Calculated properties

## bare Ru(0001), reaction [C2H3O2]* + CoCp(CO)2 → [C2H3O2]Co(C5H5)(CO)* + CO (CoCp(CO)2 = dicarbonyl(cyclopentadienyl)cobalt) at a full inhibitor layer of acetic acid (bound by AcOH → C2H3O2* + ½ H2; 7.6 per nm²), less one molecule per cell,, 1.57 nm² cell, gas at 10 Pa
transition-state theory on r2SCAN+rVV10 results
remark: not checked against measurements; its electronic state is in doubt; with estimated vibrations
log10 of the prefactor of the reaction from the adsorbed state in s⁻¹ at 250 °C: 11.6

## AlN(0001), with NH2 on three in four of the top Al atoms and NH3 on the rest, carrying the product of N-H* + Ru(cymene)(chd) → N-Ru(cymene)(chd·H)*, reaction Ru(cymene)(chd·H)* + H2 → Ru(chd·H)(H2)* + cymene (with the co-reactant's H-H bond parted), at a gas pressure of 10 Pa, in a 1.00 nm² simulation cell
transition-state theory on HSE06-D3(BJ)//r2SCAN+rVV10 results
remark: not checked against measurements; the polar slab has an unscreened field; the precursor's own reaction is doubtful; the reference surface relaxed to a lower form
Arrhenius desorption energy E_des of the gaseous product, T = 250 °C: 0.68 eV
lg(k_des/s⁻¹) for gaseous product desorption, T = 250 °C: 10.8